DFT results

We ran r²SCAN+U on MnTiVO4 (P4_122) and found that its computed Kane energy of the transition across the least direct gap is 0.01 eV, its computed height of the onset of absorption above the band gap is 0.08 eV, its birefringence at 589 nm is 0.192 and its refractive index at 589 nm is 1.53.

We ran HSE on CuHgZnAlSe4 (I-4) and found that its computed least direct gap is 1.41 eV, its density is 5.85 g/cm³ and its energy above competing phases is 4 meV/atom.

Measurements on SiC (cubic, F-43m) find a smallest direct gap of 6.0 eV (300 K). We ran HSE on 4H-SiC (P6_3mc) and found that its computed least direct gap is 4.37 eV.

We ran r²SCAN+DMFT at 600 K with no U on the anions and a fixed double counting on Mn2NTe (P4/nmm) (double counting: fixed, bands: r2scan, kelvin: 600, wavelength: 5000) and found that its paramagnet's gap in DMFT's optics is 0.0 eV, its reflectance at 5000 nm by DMFT is 71 %, its absorption coefficient at 5000 nm by DMFT is 15.7 per μm, its weight of the conductivity under 0.5 eV by DMFT, as a share of the bands' is 67 %, its solar absorptance of a flat surface by DMFT is 55 % and its daylight transmittance of a metal's 10 nm film by DMFT is 41 %.

When Tb3Al (P6_3/mmc) is calculated with r²SCAN (remark: 4f moments left out; the magnetic order is undecided), the largest atomic moment is 0.17 μB, the magnetisation is 0.08 T and the size of the spin polarisation at Fermi level is 0.00 %.

We ran r²SCAN on AlGe (Pbca) and found that its bulk modulus is 67 GPa.

When BaCd2As2 (I4/mmm) (carriers: both) is calculated with HSE, the least vertical distance from the electrons' band to the next, near its edge, in HSE06, up to 5 eV is 0.89 eV, the hole mass in HSE06, in the lightest direction is 0.06 mₑ, the hole mass in HSE06, in the heaviest direction is 0.92 mₑ, the assured density-of-states mass of the holes in HSE06 is 0.32 mₑ, the complexity factor of the holes in HSE06 is 3.2 and the assured complexity factor of the holes in HSE06 is 3.2.

We ran r²SCAN on the Fe5IrB2 (106) surface (Amm2) and found that its surface energy is 2.73 J/m2.

When LaCr3O6 (Cmcm) is calculated with r²SCAN+U (remark: the crystal is unstable), the energy given off in reacting with ice is 0.65 eV per molecule.

When ZrGeO4 (Cmmm) (wavelength: 193, thickness: 1200, diameter: 40, bias: 3, gap: HSE06, bands: semilocal) is calculated with AMSET (on r²SCAN's bands), the mobility of electrons in the photodiode is 177.1 cm²/(V s) and the mobility of holes in the photodiode is 20.6 cm²/(V s).

We ran r²SCAN on Tb3Au5Zn6 (Immm) and found that its density is 11.79 g/cm³, its energy above competing phases is -1 meV/atom and its states at Fermi level is 0.41 per eV per atom.

We ran r²SCAN+rVV10 on the (0001) surface of Li2HfP2 (P-3m1) and found that its surface energy is 0.50 J/m2.

Experiment gives VB2 (P6/mmm) a bulk modulus of 286 GPa. When hexagonal VB2 is calculated with r²SCAN+rVV10, the bulk modulus is 300 GPa.

We ran r²SCAN+rVV10 on MgIn2Te2Se2 (C2) and found that its shear modulus is 15 GPa and its Young's modulus is 39 GPa.

We ran GGA-PBEsol on CuPdTe2 (P-3m1) and found that its bulk modulus is 102 GPa.

When Ta2CN (P6_3/mmc) (spin-orbit: if heavy) is calculated with the bands' velocities (r²SCAN, with PBEsol's spin-orbit correction), the plasma energy in r2SCAN, with any correction for spin-orbit coupling is 4.46 eV.